Calculated properties

Formula, Symmetry, Functional, Result
V₂LiO₅, No. 62, r²SCAN+U, effective mass of holes in the b direction 21 mₑ
C₂₁H₁₃NOS₂, No. 2, r²SCAN+rVV10, m* of holes at 4° from the a-axis 3.7 mₑ; hole mass 17° off [011] 8.9 mₑ; hole mass 12° off [011̄] 31 mₑ
Rb3Hg2Cl7, I4/mmm, r²SCAN+rVV10, mh (∥ ab) 0.63 mₑ
AsSeI, P21/c, r²SCAN+rVV10, hole effective mass at 10° from the normal to the bc plane 1.5 mₑ; effective mass of holes in the b direction 1.6 mₑ; hole mass 10° off the c-axis 7.9 mₑ
LiSnN₃H₆, No. 14, r²SCAN+rVV10, hole effective mass at 2° from the normal to the bc plane 2.0 mₑ; hole mass 2° off the c-axis 2.8 mₑ; effective mass of holes in the b direction 8.2 mₑ
C10H11Br2CuNO5S, P-1, r²SCAN+rVV10, m* of holes at 16° from the a-axis 6.0 mₑ; hole effective mass mh* at 17° from the b* axis 12 mₑ; hole effective mass at 10° from the normal to the ab plane 16 mₑ
In₂GeS₄, No. 12, DFT (r2SCAN), m* of holes at 2° from the a-axis 0.31 mₑ; effective mass of holes in the b direction 0.32 mₑ; hole effective mass at 2° from the normal to the ab plane 2.8 mₑ
CrPb₂NaCl₈, No. 10, r²SCAN+U+rVV10, hole effective mass at 12° from the normal to the ab plane 0.71 mₑ; m* of holes at 12° from the a-axis 1.7 mₑ; effective mass of holes in the b direction 3.6 mₑ
SiSe, No. 36, r²SCAN+rVV10, hole mass parallel to the c-axis 0.54 mₑ; effective mass of holes in the b direction 0.99 mₑ; mh* (∥ a) 3.8 mₑ
Cs₅P₅Se₁₂, No. 81, r²SCAN+rVV10, mh (∥ ab) 1.1 mₑ; hole mass parallel to the c-axis 5.3 mₑ
CdNaPS₄, No. 82, r²SCAN+rVV10, mh (∥ ab) 2.0 mₑ; hole mass parallel to the c-axis 4.8 mₑ
Li2Ca(CO3)2, R-3, r²SCAN+rVV10, mh (∥ ab) 3.2 mₑ; hole mass parallel to the c-axis 8.7 mₑ